Computed values

| compound | case | method | result |
|---|---|---|---|
| tetragonal (P42/nmc) ZrO2 with Ce on 6.25% of the cation sites | clamped to the polar phase's (111) plane at -2% biaxial strain, in its own lowest orientation, one quasi-random Zr30Ce2O64 cell | r2SCAN+rVV10 | mean atomic charge of Ce from Bader analysis 2.42 e; mean atomic charge of Zr from Bader analysis 2.69 e; mean atomic charge of O from Bader analysis -1.34 e |
| Ce-doped polar orthorhombic Hf0.5Zr0.5O2 (Pca2₁) with Ce on 6.25% of cation sites | (111) film at -1% biaxial strain, one quasi-random Hf15Zr15Ce2O64 cell | r2SCAN+rVV10 | mean atomic charge of Ce from Bader analysis 2.41 e; mean atomic charge of Hf from Bader analysis 2.73 e; mean atomic charge of Zr from Bader analysis 2.69 e; mean atomic charge of O from Bader analysis -1.35 e |
| antipolar orthorhombic (Pbca) HfO2 with Ce on 3.12% of the cation sites | stress-free, one quasi-random Hf31CeO64 cell | r2SCAN+rVV10 | mean atomic charge of Ce from Bader analysis 2.41 e; mean atomic charge of Hf from Bader analysis 2.73 e; mean atomic charge of O from Bader analysis -1.36 e |
| tetragonal (P42/nmc) Hf0.5Zr0.5O2 with Ce on 3.12% of the cation sites | stress-free, one quasi-random Zr16Hf15CeO64 cell | r2SCAN+rVV10 | mean atomic charge of Ce from Bader analysis 2.42 e; mean atomic charge of Hf from Bader analysis 2.74 e; mean atomic charge of Zr from Bader analysis 2.70 e; mean atomic charge of O from Bader analysis -1.35 e |